SrLaIr in P2_1/m, monoclinic
functional: r²SCAN
states at the Fermi level per eV per atom of its element (Sr 4d): 0.37
states at the Fermi level per eV per atom of its element (La 5d): 0.45
states at the Fermi level per eV per atom of its element (La 4f): 0.034
states at the Fermi level per eV per atom of its element (Ir 5d): 0.12

ScNbGe in I4/mmm
functional: r²SCAN
magnetic moment: 0.0 μB per atom